GGA-PBEsol gives the (010) facet of ordered InP0.2As0.2Sb0.6 (Imm2) (4.5 Å film) a VBM depth below vacuum of 4.78 eV.

GGA-PBEsol gives the (100) surface of Ti8Ir2Ga (C2/m) (11.3 Å film) a work function Φ of 4.15 eV.

HSE gives NiAl2 (I4/mmm) a D(E) averaged from about 0.2 eV below to about 0.2 eV above EF of 0.311 states/eV per atom.

HISS gives U4SbPN4 (Cmmm) a largest atomic spin magnetic moment of 1.486 Bohr magnetons.